First-principles data

| formula | space group | functional | Debye temperature Θ<sub>D</sub> from the average sound velocity [K] |
|---|---|---|---|
| TiW2NbO8 | Cmmm | GGA-PBEsol | 567.0 |
| cesium rubidium calcium chloride (CsRbCaCl<sub>4</sub>) | #107 | GGA-PBEsol | 173.5 |